At the RPBE//rev-vdW-DF2 level, the reaction SiH4* + F* → SiH3* + HF* on Mo(110) precovered with 7.1 F per nm² (slab cell with a surface area of 1.12 nm²) (remark: not checked against measurements; the layer rearranges into a higher form than its reference, and a lower one may exist; an adsorbed state may be short-lived; it may split as it lands) shows a reaction energy at infinite separation of the adsorbed species of 0.68 eV. According to rev-vdW-DF2, the surface reaction Al(CH2CHCH2)I_ads → AlI_ads + CH2CHCH2_ads at the Al/Co-terminated (110) surface of CoAl (remark: this method missed its lab check; an earlier saddle may be higher) has an activation energy from the adsorbed reactant of 0.29 eV. At the PBE0-D3(BJ)//ωB97X-D3(BJ) level, the gas-phase ion-pair formation e⁻ + SiMe3(nBu) → SiMe2(nBu)⁺ + CH3⁻ + e⁻ (remark: not checked against measurements) shows a thermodynamic threshold energy at 0 K of 9.61 eV. According to HSE06 on r2SCAN geometries, a Ga atom (bonded to 5 O at 1.88 to 2.12 Å) in amorphous In-Ga-Zn oxide (In:Ga:Zn = 1:2:1) (defect-free, quenched sample 1) (remark: such values missed their lab check; a learned potential made the glass) has a ⁷¹Ga C_Q of 13.0 MHz. According to transition-state theory on HSE06-D3(BJ)//r2SCAN+rVV10, the reaction O-AlMe(OiPr)* + O3 → O-Al(OiPr)(OOOMe)* (oxidant's insertion; following O-H* + AlMe2(OiPr) → O-AlMe(OiPr)* + CH4; the grafted Al is bonded to one O and one OH of the surface) on hydroxylated α-Al2O3(0001) with 15.3 bridging OH/nm² (in-plane supercell area 1.37 nm²) (remark: not checked against measurements; a barrierless path may exist; a higher saddle may lie on the way; a lower path may exist; one determinant describes ozone poorly; the saddle covers only a later part of the step; the saddle may be that of another motion) has a common logarithm of the rate constant in s⁻¹ for going from the path's initial state over the barrier at 100 °C of 10.0, a common logarithm of the rate constant in s⁻¹ for going from the path's initial state over the barrier at 200 °C of 10.5, a common logarithm of the rate constant in s⁻¹ for going from the path's initial state over the barrier at 300 °C of 10.8 and a common logarithm of the rate constant in s⁻¹ for going from the path's initial state over the barrier at 400 °C of 11.0. At the ωB97X-D3(BJ) level, gaseous C6H5NHCH3 shows a molecular dipole moment of 1.68 D. According to PBE0-D3(BJ) on r2SCAN+rVV10 geometries, one CO molecule in OSG network (SiCOH) of composition Si22C22O33H66 with as many CH3 groups as silicon atoms (lowest-energy site in one cell, centered 2.07 Å from the nearest atom of the pristine glass, shortest contact O–H 2.52 Å) (remark: not checked against measurements; the glass is a bond-switching model) has a dissolution energy (referenced to the free gas, negative if favorable) of -0.19 eV. According to RPBE//rev-vdW-DF2, SiCl3OCH(CH3)2 adsorbed on Ti5Si3(0001) exposing both Si and Ti atoms (remark: the same calculation in rev-vdW-DF2 missed its lab check on binding energies; its magnetic state may differ from rev-vdW-DF2's; the program warned about an electronic state; some starts fell apart, so it may be short-lived) has a harmonic ΔG_ads at 200 °C, 10 Pa of 0.59 eV, a harmonic ΔG_ads at 300 °C, 10 Pa of 0.87 eV and a harmonic ΔG_ads at 400 °C, 10 Pa of 1.15 eV. According to r2SCAN+rVV10, bis(tert-butylimido)bis(dimethylamido)molybdenum adsorbed on a full inhibitor layer of butanal (bound by butanal → C4H7O* + ½ H2; 4.0 per nm²), less one molecule per cell, on clean (110) facet of W (in-plane cell area 1.48 nm²) has a nearest-neighbor distance from the molecule's H to surface W of 2.32 angstrom, a height of the precursor's Mo relative to the undisturbed layer's topmost non-H atom of 1.5 angstrom and a net Bader charge of the adsorbed molecule of 0.05 e. According to DD-RSH-CAM, a P interstitial (P_{i}) in corundum-type gallium oxide (remark: a lower state may be missing; a further charge may be stable; this method missed its lab check) has a maximum stable charge state of 5 e and a lowest value of q among the stable charge states of -1 e. According to r2SCAN meta-GGA, a Zn atom (bonded to 5 O at 1.97 to 2.34 Å) in amorphous InGaZnO_x (In/Ga/Zn molar ratio 2/2/1) (non-defective cell, melt-quench realization 1) (remark: such values missed their lab check; a learned potential made the glass; the sign means little, as η is near 1) has a ⁶⁷Zn C_Q of 18.4 MHz and a quadrupole asymmetry parameter η of 0.97. According to r2SCAN meta-GGA, SiC [F-43m] (in tension along [110], other stresses relaxed) has a volume change at 1% tensile strain of 0.7 %, a volume change at 2.5% tensile strain of 1.8 %, a volume change at 5% tensile strain of 3.5 %, a volume change at 7.5% tensile strain of 5.1 %, a volume change at 10% tensile strain of 6.7 % and a volume change at 12.5% tensile strain of 8.2 %. At the r2SCAN meta-GGA level, N migration by the interstitial mechanism in TiAl3 [I4/mmm] (at the highest saddle for diffusion in three dimensions, N next to 3 Al and 1 Ti) shows a ħω of N (softer of two modes perpendicular to the path, fixed host) of 42 meV and a ħω of N (stiffer of two modes perpendicular to the path, fixed host) of 93 meV. According to HSE06 hybrid DFT, substitutional Au (Au_{Si}) in silicon-I (overall spin moment 2 μB when the defect charge is +1, 1 μB when it is 0) (remark: the spin is unsure; from an extrapolated curve; such barriers missed their lab check, and real ones can be far lower) has a classical activation energy for hole capture at charge 0, from the CC diagram of 0.03 eV. At the PBE0-D3(BJ)/SMD//B3LYP-D4 level, the aqueous cleavage of the Si-Cl bond of Si(OSiH3)2(OH)-Cl (a cluster model of SiO2 with leftover Cl) by F⁻ (associative attack at 1 molar etchant, with 3 more water molecules included explicitly) (remark: this method missed its lab check; the change with temperature is unreliable) shows a log₁₀(k_TST/s⁻¹) per bond (80 °C, [etchant] = 1 M) of 6.1. According to r2SCAN-D4/SMD//B3LYP-D4, the splitting of the Ge-Ge bond by HF under aqueous conditions in the Ge(GeH3)2(OH)-GeH3 cluster representing germanium (3 additional explicit water molecules, 1 M etchant, direct pathway without adduct formation) (remark: this method missed its lab check; ωB97M-V's barriers for Ge and SiGe are far above those from measured etch rates) has a Gibbs free energy barrier at 25 °C (largest rise from the reactants or any preceding minimum) of 130.8 kJ/mol and a log₁₀(k_TST/s⁻¹) per bond (25 °C, [etchant] = 1 M) of -10.1. According to r2SCAN + Landauer transport, Cl substituting for Al at the Σ7 (321)[-111] symmetric tilt grain boundary in CsCl-type NiAl (1.09 solute atoms per nm²) (remark: this method missed its lab check on pure metals' clean boundaries; may not be converged) has a change in specific resistance relative to the clean grain boundary of 0.136 fΩ m², a RA product of 0.875 fΩ m², a mean electron reflectivity of 47.7 % and a Landauer conductance per unit cross-sectional area of 0.5455 ×10¹⁵ S/m². At the r2SCAN meta-GGA level, an O atom (bonded to 1 In and 2 Ga; 2.73 Å from the defect) at an O vacancy holding two H (charge 0; as two H on metals; the missing O was bonded to 2 In and 2 Zn; nearest metals In at 2.0 Å, Zn at 2.2 Å, In at 2.3 Å, Zn at 2.5 Å and Zn at 3.5 Å) in amorphous InGaZnO4 of low density (5.53 g/cm³) (remark: such values missed their lab check; a learned potential made the glass) shows a ¹⁷O quadrupolar coupling constant C_Q of 5.46 MHz and a quadrupole asymmetry parameter η of 0.52. According to r2SCAN+rVV10, the SiH3Cl adsorption complex on clean Co(0001) (coverage 1.19 per nm², reacted: split into SiH2Cl (on Co) and H (on Co), 1 Si-H bond opened) has a summed Bader charge over the original adsorbate atoms of -0.39 e, a work function shift upon adsorption of -0.20 eV and an absolute net spin population of the adsorbate from Hirshfeld analysis of 0.09 μ_B. At the DFT (PBEsol) level, wurtzite GaN containing 33.3 at.% yttrium relative to total cations ((0001) film, biaxial strain ε = +2%, one quasi-random cation arrangement in a Ga32Y16N48 cell) (remark: not checked against measurements) shows a stiffened longitudinal acoustic velocity along c of 6.29 km s⁻¹. According to r2SCAN+rVV10, monoclinic (P21/c) ZrO2 with Sr on 6.25% of the cation sites and Mo on 6.25% of the cation sites (stress-free, one quasi-random Zr28Sr2Mo2O64 cell) has a Sr effective coordination number of 6.7, a mean bond length around Sr of 2.378 angstrom, a Zr effective coordination number of 6.6, a mean bond length around Zr of 2.141 angstrom, a Mo effective coordination number of 5.8 and a mean bond length around Mo of 1.952 angstrom. At the rev-vdW-DF2 on r2SCAN+rVV10 geometries level, one Xe atom in amorphous sp²-bonded BN (at one cell's lowest site, centred 2.82 Å from the nearest atom of the undisturbed glass, closest contact Xe to N 3.09 Å) (remark: not checked against measurements; the glass is a bond-switching model) shows a dissolution energy (referenced to the free gas, negative if favorable) of 0.38 eV. At the HSE06+D3(BJ)//r2SCAN+rVV10 level, Ni6 cluster adsorbed on monolayer WSe2 (most stable structure located, not reacted with the substrate) (remark: the same calculation in r2SCAN+rVV10 missed its lab check) shows an energy gain per atom on clustering of isolated adatoms (positive if clustering is favorable) of 0.39 eV and a binding energy per atom relative to free atoms (positive = bound) of 2.31 eV. At the r2SCAN-D4//ωB97X-D3(BJ) level, the gas-phase dissociative ionization e⁻ + In(allyl)Me → In(allyl) + CH3⁺ + 2 e⁻ (remark: not checked against measurements; a structure keeps a stray imaginary mode) shows a thermodynamic threshold energy at 0 K of 10.87 eV.